DFT results

compound	symmetry	functional	remark	top zone-centre optical mode [cm^-1]
Br5 Li3 Tl2	C2/m	DFT (PBEsol)	without LO-TO splitting	344
chromium selenide bromide	P3m1	DFT-LDA	without LO-TO splitting	302
ordered Cd0.4Hg0.4Zn0.2Te	I-4m2	Stillinger-Weber (force field)	without LO-TO splitting	257
Br6 Cs2 Ge1	Fm-3m	PET-OMAD-S+D3(BJ) (machine-learned potential)	without LO-TO splitting	220
Co1 Ni3 Pd4	P3m1	EAM (force field)	without LO-TO splitting	293
V2Co2Au	P4/mbm	MACE-MPA-0 (machine-learned potential)	without LO-TO splitting	249
B2 Ba2 Mg1 S6	C2/m	DFT (PBEsol)	without LO-TO splitting	844
Ag8 P1	I4/mmm	PET-OMat-S (machine-learned potential)	without LO-TO splitting	140
C1 Ga1 Mn1 Mo1	P-3m1	DFT (PBEsol)	without LO-TO splitting	684
ordered AgBr0.5Cl1.5	Pm	rVV10	without LO-TO splitting	233
O1 Zn1 Zr3	Cmcm	DFT (PBEsol)	without LO-TO splitting	451
As2 Au1 Hf6	P-62m	DFT (PBEsol)	without LO-TO splitting	213
Al6 Cu3 Rh1	P3m1	DFT (PBEsol)	without LO-TO splitting	373
Sc8Ta	I4/mmm	PET-MAD-S 1.6 (machine-learned potential)	without LO-TO splitting	215
YMoN3	Ama2	PET-OMat-S (machine-learned potential)	without LO-TO splitting	894
ordered In0.5Al1.5NP	P3m1	r2SCAN meta-GGA	without LO-TO splitting	707
N1 Ni1 Si1 Sr1	P4/nmm	SevenNet-0 (machine-learned potential)	doubtful: it relaxed to a cell whose proportions differ from the given one's by over 8%; without LO-TO splitting	749
Mg1 Ni1 Pt2	I4/mmm	SevenNet-l3i5 (machine-learned potential)	without LO-TO splitting	296
Y7Pd2S2	Imm2	PET-OMat-S (machine-learned potential)	without LO-TO splitting	239
Au3 Cu2 Pd3	Immm	DFT (PBEsol)	without LO-TO splitting	224
Al1 Fe3 Sc2	P63/mmc	r2SCAN meta-GGA	doubtful; without LO-TO splitting	346
Cu1 Mo1 Ni1	P-6m2	EAM (force field)	without LO-TO splitting	246
Ca2 La1 Rh1	Cmcm	DFT (PBEsol)	without LO-TO splitting	199
N4 Ru1 Ti1 Zr2	P21/m	SevenNet-0 (machine-learned potential)	without LO-TO splitting	545